DFT results

With r2SCAN, we obtain for ScPuO4 (P2/c) an energy of formation of -3.4 eV per atom.